* Mg3CdRh4Ge2 [Cm]: r²SCAN density of states within about 0.4 eV of the Fermi level 0.405 states/eV per atom, highest zone-centre vibration of the computed cell 322.6 cm⁻¹